Computed values

| formula | symmetry | method | remark | E_f [eV per atom] |
|---|---|---|---|---|
| Al4GeSiO10 | Amm2, No. 38 | r2SCAN+D3(BJ) | doubtful: it includes the strain energy of another functional's geometry | -2.94 |
| ZnSc2HfO6 | R-3, No. 148 | DFT-PBEsol | - | -3.04 |
| Sn4Pb2SiC | I-4, No. 82 | DFT (LDA) | doubtful: it includes the strain energy of another functional's geometry | 0.44 |
| Te4Sb3AsSe2 | Cm | r2SCAN+D4+SOC | - | -0.14 |
| Mg2CdZnSe4 | Pmm2, No. 25 | hybrid DFT (HSE06) | - | -1.11 |
| Li2BaO2 | P-3m1, No. 164 | DFT-PBEsol | - | -2.03 |
| Be2Zn3CdS4Te2 | P1, No. 1 | DFT-PBEsol | - | -0.65 |
| MgPt6Cu | Fm-3m | WC | - | -0.33 |
| Zr3CuPd2Al3 | P-62m, No. 189 | LAK | doubtful: it includes the strain energy of another functional's geometry | -0.60 |
| TaPd2 | Immm, No. 71 | PET-OMAD-S (machine-learned potential) | - | -0.50 |
| Li2PdH6 | Fm-3m, No. 225 | DFT (r2SCAN) | - | -0.23 |
| ZnSc2Zr | P4/mmm | PET-MAD-S 1.6 (machine-learned potential) | - | -0.21 |